Computed values

1. gaseous Mg(acac)2(thf), acac: acetylacetonato, thf: tetrahydrofuran: PBE0-D3(BJ) shortest Mg–O bond distance between the central atom and a ligand 1.972 angstrom, longest Mg-O bond length, centre to ligand 2.113 angstrom, partial charge on the central Mg from IAO population analysis 1.64 e, net Bader charge on the Mg center 1.77 e
2. gaseous [Mg(OiPr)2]2: PBE0-D3(BJ) shortest Mg–O bond distance between the central atom and a ligand 1.778 angstrom, longest Mg-O bond length, centre to ligand 1.933 angstrom, partial charge on the central Mg from IAO population analysis 1.69 e, net Bader charge on the Mg center 1.75 e, central atom–central atom distance 2.864 angstrom